{"formula": "Si: silicon with 1 Sb added and 3 Si removed, in charge state +1, structure 471916", "xc": "r2SCAN", "E − E_initial [eV]": 0.02}